{"compound": "MgRuPb2O6", "space_group": "C2/m", "system": "Sb-for-Pb substitution, 1 in 6", "method": "r2SCAN meta-GGA", "length of lattice vector a [Å]": 9.619, "unit-cell parameter b [Å]": 5.609, "c-axis length [Å]": 5.668, "mean dopant–neighbour distance over the 5 closest atoms [Å]": 2.153, "change in average atomic volume [%]": 1.375}
{"compound": "La2Pd4InAl", "space_group": "P-3m1", "system": "Cd-for-In substitution, 1 in 4", "method": "r2SCAN meta-GGA", "length of lattice vector a [Å]": 4.553, "c-axis length [Å]": 9.545, "mean dopant–neighbour distance over the 6 closest atoms [Å]": 2.747, "change in average atomic volume [%]": -0.215}
{"compound": "MnCoGe", "space_group": "P31m", "method": "DFT (PBEsol)", "length of lattice vector a [Å]": 6.089, "c-axis length [Å]": 3.494}
{"compound": "Sc5Pd4Zn", "space_group": "P4/mmm", "method": "r2SCAN meta-GGA", "length of lattice vector a [Å]": 3.293, "c-axis length [Å]": 16.58}